DFT results

When intermetallic AgZr2 [No. 139] is calculated with PBEsol, the DOS within ~0.2 eV of EF is 0.623 states/eV per atom and the average Fermi velocity is 4.172 10⁵ m/s.
We ran LDA on a (10-10)-oriented anti-CdI2-type Ta2C surface (8.0 Å thick film) and found that its DOS within ~0.2 eV of EF is 0.803 states/eV per atom.
When the (100) surface plane of titanium vanadium oxide (TiVO4) [No. 65] (12.9 Å thick film) is calculated with PBEsol, the DOS within ~0.2 eV of EF is 0.293 states/eV per atom, the spin polarization ratio near the Fermi energy is 95.67 % and the largest on-site spin moment is 0.942 μB.
When the (010) surface of Ni2GeSi [P21/m] (6.8 Å film) is calculated with PBEsol, the DOS within ~0.2 eV of EF is 0.448 states/eV per atom.
We ran PBE on the (11-20) surface plane of tantalum niobium nitride (TaNbN2) [No. 187] (4.4 Å thick film) and found that its DOS within ~0.2 eV of EF is 0.925 states/eV per atom.
We ran PBE on a (001)-oriented Co surface [No. 227] (4.3 Å thick film) and found that its DOS within ~0.2 eV of EF is 1.385 states/eV per atom, its spin polarization ratio near the Fermi energy is -80.43 % and its largest on-site spin moment is 1.895 μB.
When the (001) surface of GaAl4 [C2/m] (18.2 Å film) is calculated with PBE, the DOS within ~0.2 eV of EF is 0.401 states/eV per atom.
We ran AM05 on a (111) film of Mo (≈8-Å-thick layer) and found that its DOS within ~0.2 eV of EF is 0.720 states/eV per atom.
When a (100)-oriented intermetallic LiSc surface [No. 129] (4.8 Å thick film) is calculated with r2SCAN, the DOS within ~0.2 eV of EF is 1.027 states/eV per atom.
When a (100)-oriented intermetallic Cu3Sn surface [No. 59] (8.7 Å thick film) is calculated with PBEsol, the DOS within ~0.2 eV of EF is 0.335 states/eV per atom.
We ran PBE on a (110)-oriented intermetallic Fe2Ni surface [No. 139] (3.5 Å thick film) and found that its DOS within ~0.2 eV of EF is 1.135 states/eV per atom, its spin polarization ratio near the Fermi energy is -67.12 % and its largest on-site spin moment is 2.834 μB.
We ran r2SCAN on Ti2Mo2CN [No. 44] and found that its DOS within ~0.2 eV of EF is 0.782 states/eV per atom.
We ran PBEsol on a (110)-oriented Heusler Ru2FeSn surface (8.7 Å thick film) and found that its DOS within ~0.2 eV of EF is 1.037 states/eV per atom, its spin polarization ratio near the Fermi energy is 24.98 % and its largest on-site spin moment is 2.887 μB.
We ran LDA on a sheet of PbGeCTe [P3m1] (2 layers) and found that its DOS within ~0.2 eV of EF is 0.225 states/eV per atom.
We ran LDA on a (001)-oriented rock-salt HfN surface (11.3 Å thick film) and found that its DOS within ~0.2 eV of EF is 0.314 states/eV per atom.
We ran SCC-DFTB (tight binding) on a (110)-oriented Si-II surface (11.8 Å thick film) and found that its DOS within ~0.2 eV of EF is 0.416 states/eV per atom.
When the (100) surface plane of palladium nickel germanide (PdNiGe2) [No. 31] (7.1 Å thick film) is calculated with PBEsol, the DOS within ~0.2 eV of EF is 0.456 states/eV per atom.
When a sheet of PbSi4C4Sn [No. 160] (1 ML) is calculated with rev-vdW-DF2, the DOS within ~0.2 eV of EF is 0.178 states/eV per atom.
When intermetallic NiAg2Al3 [No. 123] is calculated with PBE, the DOS within ~0.2 eV of EF is 0.291 states/eV per atom, the VRH shear modulus G is 29.25 GPa, the Hill-averaged Young's modulus is 80.33 GPa, the elastic stiffness c11 is 143.4 GPa, the elastic stiffness c12 is 94.84 GPa and the elastic stiffness c13 is 95.00 GPa.
We ran PBE on hafnium titanium carbide (HfTiC2) [No. 123] and found that its DOS within ~0.2 eV of EF is 0.148 states/eV per atom.
We ran r2SCAN on a (110) film of intermetallic NaYAgIn (about 8 Å thick, with zinc in place of the outermost indium) and found that its DOS within ~0.2 eV of EF is 0.789 states/eV per atom.
We ran PBE+SOC on the (11-20) surface of AlIr [R-3m] (4.2 Å film) (remark: doubtful) and found that its DOS within ~0.2 eV of EF is 0.918 states/eV per atom.
We ran rev-vdW-DF2 on a (010)-oriented intermetallic TaW3 surface [No. 65] (4.5 Å thick film) and found that its DOS within ~0.2 eV of EF is 1.174 states/eV per atom.
We ran LDA on intermetallic Ca2GaSn [No. 38] and found that its DOS within ~0.2 eV of EF is 0.321 states/eV per atom and its average Fermi velocity is 4.342 10⁵ m/s.